HCOOH adsorbed on Mo(110) precovered with 1.7 (CH3)3CN per nm², 1.75 nm² cell
functional: rev-vdW-DF2
nearest surface Mo distance from adsorbate O: 2.15 Å
nearest surface Mo distance from adsorbate C: 2.21 Å
d_max(O-C) within the adsorbate: 1.48 Å
adsorbate C–H bond length: 1.10 Å
adsorbate O–H bond length: 0.98 Å